With PBEsol+DMFT, we obtain for A15 AuTi₃ a largest paramagnetic-state d-shell local moment at long times of 0.200 μB, a max. instantaneous d moment of 1.667 μB and a quasiparticle mass renormalization of 1.224.